First-principles data

[PBEsol (partly with r2SCAN force constants) + T-matrix and Boltzmann transport] wurtzite GaN (space group P63mc), Sr on Ga's site, charge -1, no free-carrier scattering, 1e20 defects/cm³ (remark: the same calculation in r2SCAN missed its lab check on dopants that give free carriers; from a small supercell, whose images affect the defect strongly): average inverse relaxation time for phonon-defect scattering at 1 THz (mass term only) = 0.0033 ns⁻¹, average inverse relaxation time for phonon-defect scattering at 1.5 THz (mass term only) = 0.018 ns⁻¹, average inverse relaxation time for phonon-defect scattering at 2 THz (mass term only) = 0.063 ns⁻¹, average inverse relaxation time for phonon-defect scattering at 3 THz (mass term only) = 0.48 ns⁻¹, average inverse relaxation time for phonon-defect scattering at 4 THz (mass term only) = 3.9 ns⁻¹, average inverse relaxation time for phonon-defect scattering at 6 THz (mass term only) = 5.8 ns⁻¹
[PBEsol (partly with r2SCAN force constants) + T-matrix and Boltzmann transport] 3C-silicon carbide (space group F-43m), Na on the C site (Na_C), off-centre Na configuration, q = +3, n_def = 1 × 10^20 cm^-3, phonon–electron scattering omitted (remark: the same calculation in r2SCAN missed its lab check on dopants that give free carriers; from a small supercell, whose images affect the defect strongly; rough, as a distortion around the defect is nearly unstable): average inverse relaxation time for phonon-defect scattering at 2 THz (mass term only) = 0.012 ns⁻¹, average inverse relaxation time for phonon-defect scattering at 3 THz (mass term only) = 0.065 ns⁻¹, average inverse relaxation time for phonon-defect scattering at 4 THz (mass term only) = 0.23 ns⁻¹, average inverse relaxation time for phonon-defect scattering at 6 THz (mass term only) = 1.7 ns⁻¹, average inverse relaxation time for phonon-defect scattering at 8 THz (mass term only) = 8.2 ns⁻¹, average inverse relaxation time for phonon-defect scattering at 12 THz (mass term only) = 5.2 ns⁻¹
[r2SCAN + T-matrix and Boltzmann transport] indium gallium zinc oxide (space group R3m), Ge on the Zn site (Ge_Zn), ordered host, 1×10²⁰ defects per cm³ in charge state +2, excluding free-carrier scattering (remark: this method missed its lab check on dopants that give free carriers; the real, disordered material conducts heat much less well): average inverse relaxation time for phonon-defect scattering at 0.5 THz (mass term only) = 6.4e-05 ns⁻¹, average inverse relaxation time for phonon-defect scattering at 1 THz (mass term only) = 0.0011 ns⁻¹, average inverse relaxation time for phonon-defect scattering at 1.5 THz (mass term only) = 0.0066 ns⁻¹, average inverse relaxation time for phonon-defect scattering at 2 THz (mass term only) = 0.030 ns⁻¹, average inverse relaxation time for phonon-defect scattering at 3 THz (mass term only) = 0.48 ns⁻¹, average inverse relaxation time for phonon-defect scattering at 4 THz (mass term only) = 1.8 ns⁻¹
[HSE06 (partly with r2SCAN force constants) + T-matrix and Boltzmann transport] wurtzite zinc oxide (space group P63mc), As on the O site (As_O), neutral charge state, 1 unpaired electron, defect concentration 1 × 10²⁰ cm⁻³ (remark: the same calculation in r2SCAN missed its lab check; leaves out scattering by the defect's spin or reorientation): average inverse relaxation time for phonon-defect scattering at 1.5 THz (mass term only) = 0.72 ns⁻¹, average inverse relaxation time for phonon-defect scattering at 2 THz (mass term only) = 2.7 ns⁻¹, average inverse relaxation time for phonon-defect scattering at 3 THz (mass term only) = 17 ns⁻¹, average inverse relaxation time for phonon-defect scattering at 4 THz (mass term only) = 9.7 ns⁻¹